Simulation summary

Hf3Rh4Ag [R-3m]
functional: r2SCAN
λ_dip (reflectance): 560 nm
dip reflectance: 40 %

MgPmTlBr6 [No. 163]
functional: r2SCAN+rVV10 shifted to the HSE06 gap
refractive index perpendicular to the c axis at 589 nm: 1.96
refractive index nc at 589 nm: 1.94